Calculations on β-ZrSi [Cmcm, #63] with optB88-vdW//rev-vdW-DF2 yield a formation energy per atom of -0.9 eV per atom. Experimentally, ZrSi (FeB type, Pnma) has a formation enthalpy of -37 kcal/mol (298 K).
Calculations on cubic Zn₂₂Zr [Fd3̄m, #227] with optB88-vdW//rev-vdW-DF2 (remark: not checked against measurements) yield a formation energy per atom of -0.1 eV per atom.
Calculations on ZrI2 [Pmn21] with RPBE//rev-vdW-DF2 (remark: not checked against measurements) yield a formation energy per atom (from solid Zr and I₂ gas) of -0.9 eV per atom.
Calculations on trigonal V₂N [P3̄1m, #162] with RPBE on r2SCAN geometries yield a formation energy per atom of -0.8 eV per atom. In the lab, it shows a formation enthalpy of -264.5 kJ/mol (298 K).
Calculations on PdF4 [Fdd2] with optB88-vdW//rev-vdW-DF2 (remark: not checked against measurements; counts from a falsely ferromagnetic state of an element) yield a formation energy per atom of -1.3 eV per atom.
Calculations on FeSi-type CoSi with rev-vdW-DF2 in VASP yield a formation energy per atom of -0.6 eV per atom. As measured, CoSi (P213) has a formation enthalpy of -24 kcal/mol (FeSi type).
With RPBE//rev-vdW-DF2, we obtain for MnP-type NiSi a formation energy per atom of -0.5 eV per atom. Measurements on it find a formation enthalpy of -21.41 kcal/mol, or -0.4642 eV/atom (298 K).
With rev-vdW-DF2, we obtain for ZrF4 [P21/c] (remark: not checked against measurements) a formation energy per atom of -3.8 eV per atom. As measured, ZrF4 (β, monoclinic, C2/c) has a formation enthalpy of -456.8 kcal/mol, or -3.962 eV/atom (single crystal, 298.15 K).